First-principles data

Compound & Symmetry & Case & Functional & Remark & Highest optical phonon frequency at Γ [cm^-1] \\
\hline
C2H2Cl4 & P21/c & pressurized to 1 GPa & rVV10 & without LO-TO splitting & 3032 \\
RuCoSi4 & R-3m & - & PET-OMat-S (machine-learned potential) & without LO-TO splitting & 347 \\
Li2O4U & Cmmm & - & GAM & without LO-TO splitting & 735 \\
Bi4Se7Si & P-3m1 & - & rVV10 & without LO-TO splitting & 221 \\
LuN2V & P63/mmc & - & PET-OMAD-S (machine-learned potential) & without LO-TO splitting & 717 \\
PdCuSn4 & P4/mmm & - & HSE06 & without LO-TO splitting & 158 \\
In2Mg & I4/mmm & - & r2SCAN & without LO-TO splitting & 187 \\
Co4RuW & F-43m & - & PET-OMat-S (machine-learned potential) & without LO-TO splitting & 403 \\